{"compound": "TiLi2S3", "space_group": "C2/m", "method": "r2SCAN", "slope of Eg versus pressure [meV/GPa]": -38.3, "calculated change in band gap per unit volumetric strain [eV]": 2.06, "calculated direct-gap volume deformation potential aV [eV]": 1.88, "B [GPa]": 53.6}
{"compound": "VGeAs", "space_group": "P4/nmm", "method": "r2SCAN", "vanadium electric field gradient (Vzz) [×10²¹ V/m²]": -4.84, "asymmetry parameter η of the V EFG tensor": 0.00, "magnitude of CQ(V) [MHz]": 6.08, "V NQR frequency ν_NQR (highest line) [MHz]": 1.30, "germanium electric field gradient (Vzz) [×10²¹ V/m²]": -9.84, "asymmetry parameter η of the Ge EFG tensor": 0.00}